Calculated properties

* Ca4PtSn3 (Pmm2): r2SCAN average volume per atom 28.9 Å3/atom
* Ca3Ni8Cu (No. 160): r2SCAN average volume per atom 14.1 Å3/atom
* K5Mn2S6 (No. 15): r2SCAN+rVV10 distance to the convex hull 74 meV per atom, cohesion energy 3.47 eV per atom, ρ 2.19 g/cc
* Y7CoI12 (No. 148): r2SCAN+rVV10 Bader partial charge averaged over Y sites 1.69 e, Bader partial charge averaged over Co sites -3.14 e, Bader partial charge averaged over I sites -0.72 e
* ThBi (No. 221): r2SCAN+rVV10 average volume per atom 30.4 Å3/atom
* MgHfBi (P4/nmm): r2SCAN stiffness coefficient c11 115 GPa, stiffness coefficient c12 55.2 GPa, stiffness coefficient c13 38.1 GPa, stiffness coefficient c33 133 GPa, stiffness coefficient c44 31.7 GPa, stiffness coefficient c66 62.2 GPa
* Na4Pd3RhO8 (C2/m): r2SCAN zz component of the Rh electric-field-gradient tensor in its principal axis system -17.3 ×10²¹ V/m², EFG asymmetry (Rh) 0.23
* RbPbClF2 (No. 63): r2SCAN conduction-band effective mass 1.20 m_e
* Cr2ZrO8 (Pmn21): r2SCAN shifted to the HSE06 gap static index of refraction (electronic only) 2.03, high-frequency dielectric constant 4.11, n at 589 nm 2.13, zero-frequency electronic birefringence Δn(0) 0.008, Δn(589 nm) 0.006, Abbe number Vd 13
* Mg2NbPt3Bi3 (No. 9): r2SCAN Fermi-level density of states 0.060 per eV per atom
* MoGaAl4 (No. 182): r2SCAN ratio of absorption cross-section to particle volume for a small sphere suspended in water at wavelengths of 400 to 700 nm 6.4 μm²/μm³, ratio of absorption cross-section to particle volume for a small sphere suspended in water at wavelengths of 700 to 1350 nm 2.9 μm²/μm³
* BiAuS2 (No. 1): r2SCAN+rVV10 E_f -0.21 eV per atom
* Cs6At2Br3 (No. 12): r2SCAN+rVV10 Cs–Br nearest-neighbor distance 3.62 Å, Cs–At nearest-neighbor distance 3.87 Å
* Na3FeO4 (P2/c): r2SCAN+U net magnetization 0.00 Bohr magnetons per atom
* Cs3La2DyTe6 (No. 12): r2SCAN+rVV10 5p orbital population per Cs atom (occupied states) 6.0, occupied Cs 5p band centre relative to the VBM -8.40 eV, 5d orbital population per La atom (occupied states) 1.8, 4f orbital population per La atom (occupied states) 0.2, occupied La 4f band centre relative to the VBM -0.74 eV, 5d orbital population per Dy atom (occupied states) 1.8
* ZrTiAuIn (No. 99): r2SCAN bulk resistivity times mean free path along the axis where the product is largest 22.4 ×10⁻¹⁶ Ω m², spin polarization P of the electric current 3 %